DFT results

| crystal | space group | functional | result |
|---|---|---|---|
| hafnium zirconium nitride (Hf12ZrN7) | R-3 | DFT (PBEsol) | atomic volume 15 Å3/atom |
| intermetallic Ag5Cd8 (321) surface | I-43m | DFT (r2SCAN) | E_surf 0.9 J/m^2 |